Simulation summary

1. LiSr3Pd in P-1: r2SCAN ΔHf -0.26 eV per atom
2. La2HgO4 in C2/m: HSE06 ΔHf -2.68 eV per atom
3. D019 WIr3: r2SCAN ΔHf -0.37 eV per atom
4. Cu2 Se3 Si1 in Cc: r²SCANh ΔHf -0.41 eV per atom
5. Mg3 Mn1 O4 in C2/m: r²SCAN+U ΔHf -2.76 eV per atom
6. RbYZnS3 in Cmcm: r²SCAN+rVV10 ΔHf -1.77 eV per atom
7. Ag2 Pd1 Pt3 S8 in P2/m: r²SCAN+rVV10 ΔHf -0.36 eV per atom
8. Mg4 Mn5 O18 Te3 in C2/c: r²SCAN+U ΔHf -2.04 eV per atom
9. N32 Ni1 Ta15 Zn8 in C2: r²SCANh ΔHf -0.89 eV per atom
10. 1:2 ordered perovskite barium calcium niobate: r²SCAN+rVV10 ΔHf -3.31 eV per atom
11. B1 N3 Zr4 in I4/mmm: r²SCAN+rVV10 ΔHf -1.73 eV per atom
12. Ag2 In2 Se3 Te1 in C2: HSE06+D3 ΔHf -0.43 eV per atom
13. SrLaNiTaO6 in Cm: r²SCAN+U ΔHf -3.09 eV per atom
14. Ag1 Ca1 F3 in R3c: r2SCAN ΔHf -2.94 eV per atom
15. Cr13 Mo3 in Amm2: r2SCAN ΔHf 0.09 eV per atom
16. BeCdSi2P4 in C2, no spin: HSE06 ΔHf -0.34 eV per atom
17. As4 Au2 Ba1 in Fddd: r²SCAN+rVV10 ΔHf -0.50 eV per atom
18. Al2 Ga1 Ge1 Pr2 in Pmm2: r²SCAN+rVV10 ΔHf -0.71 eV per atom
19. Ba3 N4 Sr1 Zr1 in P-1, no spin: r2SCAN ΔHf -1.06 eV per atom
20. Ba1 Mg2 Pt1 in Cmcm: r²SCAN+rVV10 ΔHf -0.59 eV per atom
21. Ta2SeS2 in P21/m: r2SCAN ΔHf -1.07 eV per atom
22. Ga1 Pt1 Zn1 in P63/mmc: r2SCAN ΔHf -0.42 eV per atom
23. pavonite (AgBi3S5): r²SCAN+rVV10 ΔHf -0.40 eV per atom [measured: formation enthalpy = -323.4 kJ/mol (298 K, EMF)]
24. Ba1 Ga2 S6 Si1 in P1: HSE06 ΔHf -1.17 eV per atom